Calculated properties

Task: estimate the PW91 result for a 2D sheet of GeP (germanium monophosphide) (+2.4% in-plane biaxial strain).
Answer: electron affinity χ 4.06 eV

Q: What does DFT-PBE give for a 2D sheet of ordered W0.5Mo0.5S2?
A: The electron affinity χ is 4.10 eV.

Q: What does DFT (r2SCAN) give for a 2D sheet of ordered WSe1.5Te0.5 (remark: doubtful)?
A: The electron affinity χ is 3.40 eV.

Task: estimate the HSEsol result for a sheet of YCl3.
Answer: electron affinity χ 2.83 eV

Task: estimate the rVV10 result for a sheet of Zr2S3Se.
Answer: electron affinity χ 5.36 eV

Q: What does HSE06@PBE give for a 2D sheet of Sb2STe2 (+0.75% in-plane biaxial strain) (remark: doubtful)?
A: The electron affinity χ is 4.67 eV.

Task: estimate the DFT-PBEsol result for a 2D sheet of PtSSe (-3% in-plane biaxial strain).
Answer: electron affinity χ 4.35 eV

Q: What does DFT-PBE give for a sheet of WMoTe4?
A: The electron affinity χ is 3.55 eV.

Task: estimate the DFT-PBE result for a sheet of SnGeTe2 (remark: doubtful).
Answer: electron affinity χ 3.55 eV

Q: What does HSE03 give for a 2D sheet of hafnium platinum sulfide HfPtS4 (+1.5% in-plane biaxial strain)?
A: The electron affinity χ is 4.99 eV.

Q: What does SCAN give for a sheet of Hf2TiS5Se?
A: The electron affinity χ is 5.58 eV.

Q: What does DFT-PBE give for a sheet of GeBi2Te4?
A: The electron affinity χ is 4.27 eV.

Q: What does HSEsol give for a 2D sheet of WSeTe (remark: doubtful)?
A: The electron affinity χ is 3.05 eV.

Task: estimate the PW91 result for a 2D sheet of ordered Mo0.25W0.75S0.5Se1.5 (+3% in-plane biaxial strain) (remark: doubtful).
Answer: electron affinity χ 4.08 eV

Task: estimate the DFT-PBEsol result for a 2D sheet of MoSe2 (molybdenum(IV) selenide) (+2.4% in-plane uniaxial strain perpendicular to the shortest lattice vector, other dimensions fixed).
Answer: electron affinity χ 3.97 eV

Task: estimate the PBE+D3(BJ) result for a 2D sheet of ordered Ge0.5Sn0.5S2 (using the GeSnSe4 cell parameters).
Answer: electron affinity χ 6.06 eV

Q: What does DFT-PBE give for a 2D sheet of Mg2SnSe6O (remark: doubtful)?
A: The electron affinity χ is 4.50 eV.

Q: What does SCAN give for a 2D sheet of ordered SnS0.5Se1.5 (remark: doubtful)?
A: The electron affinity χ is 5.46 eV.

Q: What does DFT-PBE give for a sheet of AlOCl (on the lattice of FeOCl)?
A: The electron affinity χ is 2.30 eV.

Task: estimate the DFT-PBEsol result for a sheet of Sb2SeTe2 (remark: doubtful).
Answer: electron affinity χ 4.66 eV

Task: estimate the DFT-PBEsol result for a sheet of GeSb2SeTe3 (remark: doubtful).
Answer: electron affinity χ 4.31 eV

Q: What does PBE+D3 give for a sheet of In4Ga2Se5S (+0.75% biaxial strain in its plane) (remark: doubtful)?
A: The electron affinity χ is 4.09 eV.

Task: estimate the MS2 result for a 2D sheet of VAsBr (remark: doubtful).
Answer: electron affinity χ 3.85 eV

Task: estimate the HSE06@PBE result for a 2D sheet of BiSbSTe2 (+4.5% in-plane biaxial strain) (remark: doubtful).
Answer: electron affinity χ 4.86 eV

Q: What does r²SCAN+rVV10 give for a sheet of W2SSe3 (remark: doubtful)?
A: The electron affinity χ is 3.57 eV.

Task: estimate the PBE+SOC result for a sheet of PtZrTiS6 (+3% biaxial strain in its plane).
Answer: electron affinity χ 5.36 eV

Q: What does DFT-PBE give for a 2D sheet of ordered SnS0.5Se0.5 (+3.2% in-plane uniaxial strain perpendicular to the shortest lattice vector, other dimensions fixed)?
A: The electron affinity χ is 3.43 eV.

Q: What does PBE+D3(BJ) give for a sheet of BiSbSeTe2 (remark: doubtful)?
A: The electron affinity χ is 4.32 eV.

Q: What does hybrid DFT (HSE06) give for a 2D sheet of GeBi2STe3 (+4.5% in-plane uniaxial strain perpendicular to the shortest lattice vector, other dimensions fixed) (remark: doubtful: the step to a band edge, which was taken from another method's bands, may not hold here)?
A: The electron affinity χ is 5.38 eV.

Task: estimate the DFT-PBEsol result for a 2D sheet of ordered Ge0.5Sn0.5Se2.
Answer: electron affinity χ 5.52 eV

Task: estimate the DFT (r2SCAN) result for a 2D sheet of Ga6Te3Se2S (remark: doubtful).
Answer: electron affinity χ 4.11 eV

Q: What does SCAN give for a 2D sheet of Hf2ZrS3Se3?
A: The electron affinity χ is 5.08 eV.